According to HSE, In₃Ga₂Al₃P₈ (Pm, monoclinic) has a calculated maximum bandgap in the neighbourhood of the Fermi energy of 2.014 eV and a calculated energy gap between occupied and unoccupied states of 2.014 eV.
According to rev-vdW-DF2, As₅P (Aem2, orthorhombic) has a ΔE_f of 0.05 eV per atom.
At the HISS level, NbPo2H (R3m) shows a calculated minimum direct energy gap of 1.803 eV.
At the r²SCAN level, Sc₄NS (C2/m, monoclinic) shows a unit-cell edge length a of 10.97 Å, a unit cell dimension b of 3.379 Å, a lattice parameter c of 6.052 Å, a ρ of 3.394 g/cm³, a ⟨d_NN⟩ of 2.285 Å and a conventional unit cell angle β of 99.76 °.
At the r²SCAN level, NiAs-type titanium monosulfide shows a unit-cell edge length a of 3.267 Å, a lattice parameter c of 6.416 Å, a ρ of 4.476 g/cm³, a ⟨d_NN⟩ of 2.476 Å and a min. internuclear distance of 2.476 Å. Experiment gives it a = 3.3, c = 6.44 Å (NiAs type, X-ray diffraction) and a density of 4.57 g/cm³ (x-ray).
At the HSE12s level, a neutral oxygen vacancy (VO) (site 1 of 2) in La₂IrRhP₂O₂ (P-4m2, tetragonal) (32-site supercell) shows a near-Fermi-level density of states (DOS, window half-width ≈ 0.4 eV) of 0.376 states/eV per atom.
At the r²SCAN level, Hf3TaRu4 (P4/mmm) shows a near-Fermi-level density of states (DOS, window half-width ≈ 0.4 eV) of 0.563 states/eV per atom.
According to PBEsol+DMFT, iron substituting for platinum (Fe_{Pt}) (site 1 of 2) in VPt₃S₈ (P-3m1, trigonal) (on 1 of 9 sublattice sites) has a maximum PM-phase persistent d-shell moment of 1.569 μ_B and a largest instantaneous d-shell magnetic moment of 2.109 μ_B.